Simulation summary

When solute Cd atoms in ZrSi2 (zirconium disilicide) (Cmcm) (element-rich limits at μi = μi(pure element) or where a vacancy formation energy reaches zero, other compounds neglected) is calculated with PBEsol on r2SCAN geometries (remark: not checked against measurements), the equilibrium Ea for interstitial diffusion from the ground-state site, Zr-rich is 5.12 eV and the equilibrium Ea for interstitial diffusion from the ground-state site, Si-rich is 3.98 eV. We ran RPBE on r2SCAN geometries on solute Ag atoms in Mo3Si (trimolybdenum silicide) (Pm-3n) (element-rich limits at μi = μi(pure element) or where a vacancy formation energy reaches zero, other compounds neglected) (remark: not checked against measurements) and found that its equilibrium Ea for interstitial diffusion from the ground-state site, Mo-rich is 7.34 eV and its equilibrium Ea for interstitial diffusion from the ground-state site, Si-rich is 6.20 eV. We ran RPBE on r2SCAN geometries on solute Si atoms in TaN (tantalum(III) nitride) (P-62m) (element-rich limits at μi = μi(pure element) or where a vacancy formation energy reaches zero, other compounds neglected) (remark: not checked against measurements; may not be converged with the cell's size; this route is in doubt) and found that its equilibrium Ea for interstitial diffusion from the ground-state site, Ta-rich is 6.80 eV and its equilibrium Ea for interstitial diffusion from the ground-state site, N-rich is 8.77 eV. When solute Zn atoms in Ti2N (dititanium nitride) (P42/mnm) (element-rich limits at μi = μi(pure element) or where a vacancy formation energy reaches zero, other compounds neglected) is calculated with r2SCAN (remark: not checked against measurements), the equilibrium Ea for interstitial diffusion from the ground-state site, Ti-rich is 1.07 eV and the equilibrium Ea for interstitial diffusion from the ground-state site, N-rich is 3.06 eV.